First-principles data

PBEsol predicts that Ni substituting for Pd in Hf2PdCu2 (P4/mbm) (1 in 6) has a density of states within about 0.4 eV of the Fermi energy of 0.786 states/eV per atom.

r²SCAN gives a neutral tin vacancy defect in Rh₆SnSb (Fm3̄m) (32-atom cell) a density of states within about 0.4 eV of the Fermi energy of 0.984 states/eV per atom.

MS1 gives Mg₃Ag₃Sn (P6₃/m) a density of states within about 0.4 eV of the Fermi energy of 0.287 states/eV per atom.

r2SCAN+rVV10 gives nickel-site cobalt (4-fold site) in AuNi₅Te₈ (I4̄m2) (1 in 10) a density of states within about 0.4 eV of the Fermi energy of 0.591 states/eV per atom.

r2SCAN+SOC gives gold-site lithium in Hf₃Ir₂Au₃ (P6̄2m) (1 in 9) (remark: doubtful) a density of states within about 0.4 eV of the Fermi energy of 0.451 states/eV per atom.

r²SCAN predicts that Ba₃Zr₂TaO₉ (P3̄m1) has a density of states within about 0.4 eV of the Fermi energy of 0.188 states/eV per atom.

HSE06 gives CoPt3Cu3Ni (C2) a density of states within about 0.4 eV of the Fermi energy of 0.277 states/eV per atom, a spin polarization ratio near the Fermi energy of -21.78 % and a largest on-site spin moment of 2.502 μ_B.

PBEsol+SOC predicts that Ta₂CoAl₃ (P6₃/mmc) has a density of states within about 0.4 eV of the Fermi energy of 0.679 states/eV per atom.

PBEsol predicts that palladium-site silver (site 1 of 3) in Ca₂Pd₄ZnGe₃ (P4̄m2) (1 in 16) has a density of states within about 0.4 eV of the Fermi energy of 0.508 states/eV per atom.

PBEsol predicts that CaMg₄Rh (Pmma) has a density of states within about 0.4 eV of the Fermi energy of 0.536 states/eV per atom.

OFR2 gives a neutral molybdenum vacancy defect in Mo₃Ni (Pm3̄n) (32-atom cell) a density of states within about 0.4 eV of the Fermi energy of 1.087 states/eV per atom.

PBEsol gives Ta₃VPt₄ (Fmm2) a density of states within about 0.4 eV of the Fermi energy of 0.762 states/eV per atom, a spin polarization ratio near the Fermi energy of -7.62 %, a largest on-site spin moment of 0.701 μ_B and a ΔH_mix relative to VPt (Pmma) and TaPt (Pmma) of 3.528 meV/atom.

r2SCAN+D3(BJ) gives Sn₂Se₃ (R3̄m) a density of states within about 0.4 eV of the Fermi energy of 0.390 states/eV per atom.

r²SCAN gives Mn₅FeGeGa (Amm2) a density of states within about 0.4 eV of the Fermi energy of 0.824 states/eV per atom, a spin polarization ratio near the Fermi energy of -1.65 % and a largest on-site spin moment of 2.436 μ_B.

r2SCAN+D3(BJ)-ATM gives a neutral barium vacancy defect (next to 2 Pt and 1 Rh) in Ba₈RhPt₃ (R3̄m) (24-atom cell) a density of states within about 0.4 eV of the Fermi energy of 0.613 states/eV per atom.

HSE06+D3(BJ) gives neutral antisite selenium on the sulfur sublattice (site 2 of 4) in Hf₃TaS₄Se₄ (Cm) (24-atom cell) a density of states within about 0.4 eV of the Fermi energy of 0.209 states/eV per atom.